We ran Stillinger-Weber (force field) on HgZnSe2 [Cm] (at 4 GPa) (remark: without LO-TO splitting) and found that its highest phonon wavenumber at q = 0 (without LO–TO splitting) is 338 cm-1.
When orthorhombic lanthanum yttrium gallium germanide LaYGaGe [Amm2, orthorhombic] is calculated with HSE06 (remark: without LO-TO splitting), the highest phonon wavenumber at q = 0 (without LO–TO splitting) is 197 cm-1.
We ran vdW-DF-cx on cubic TiNiCuAl intermetallic [F-43m, cubic] (under 8 GPa pressure) (remark: without LO-TO splitting) and found that its highest phonon wavenumber at q = 0 (without LO–TO splitting) is 334 cm-1.
We ran r²SCAN+D3(BJ) on monoclinic PNO<sub>2</sub>Br<sub>6</sub> [C2/m, monoclinic] (remark: without LO-TO splitting) and found that its highest phonon wavenumber at q = 0 (without LO–TO splitting) is 2381 cm-1.
When trigonal sodium iridium telluride NaIrTe<sub>2</sub> [P-3m1, trigonal] is calculated with r2SCAN (remark: without LO-TO splitting), the highest phonon wavenumber at q = 0 (without LO–TO splitting) is 182 cm-1.
We ran PBEsol on cubic CrAu<sub>3</sub> intermetallic [Pm-3m, cubic] (in the CrIr<sub>3</sub> lattice) (remark: without LO-TO splitting) and found that its highest phonon wavenumber at q = 0 (without LO–TO splitting) is 291 cm-1.
We ran PET-MAD-S 1.6 (machine-learned potential) on monoclinic Zn<sub>2</sub>Cd<sub>3</sub>Se<sub>4</sub>Te [Cm, monoclinic] (under 6 GPa pressure) (remark: without LO-TO splitting) and found that its highest phonon wavenumber at q = 0 (without LO–TO splitting) is 253 cm-1.
We ran PBEsol on rhombohedral InGa<sub>3</sub>P<sub>3</sub>Bi [R3m, rhombohedral] (remark: without LO-TO splitting) and found that its highest phonon wavenumber at q = 0 (without LO–TO splitting) is 370 cm-1.
When orthorhombic In<sub>6</sub>As<sub>5</sub>Sb [Pmm2, orthorhombic] is calculated with r2SCAN (remark: without LO-TO splitting), the highest phonon wavenumber at q = 0 (without LO–TO splitting) is 224 cm-1.
We ran PBEsol on rhombohedral Mg<sub>2</sub>AuZn<sub>3</sub> intermetallic [R-3m, rhombohedral] (remark: without LO-TO splitting) and found that its highest phonon wavenumber at q = 0 (without LO–TO splitting) is 281 cm-1.
When Sn4S7Te [Pm] is calculated with r²SCAN+D3(BJ) (remark: without LO-TO splitting), the highest phonon wavenumber at q = 0 (without LO–TO splitting) is 346 cm-1.
We ran PBEsol on trigonal magnesium zinc sulfide MgZn<sub>2</sub>S<sub>3</sub> [P3m1, trigonal] ((0001) in-plane biaxial strain of +0.5%) (remark: without LO-TO splitting) and found that its highest phonon wavenumber at q = 0 (without LO–TO splitting) is 377 cm-1.
We ran PBEsol on LaCu2BiO2Se2 [P4mm] (remark: without LO-TO splitting) and found that its highest phonon wavenumber at q = 0 (without LO–TO splitting) is 423 cm-1.
We ran HSE06 on tetragonal SrMg<sub>2</sub>Bi<sub>2</sub> intermetallic [I4/mmm, tetragonal] ((001) in-plane biaxial strain of +2%) (remark: without LO-TO splitting) and found that its highest phonon wavenumber at q = 0 (without LO–TO splitting) is 241 cm-1.
We ran vdW-DF2 on tetragonal barium cobalt silver carbide Ba<sub>2</sub>CoAgC [P4/mmm, tetragonal] (remark: without LO-TO splitting) and found that its highest phonon wavenumber at q = 0 (without LO–TO splitting) is 563 cm-1.
When NaRbSeO4 [I-4] is calculated with PBEsol (remark: without LO-TO splitting), the highest phonon wavenumber at q = 0 (without LO–TO splitting) is 851 cm-1.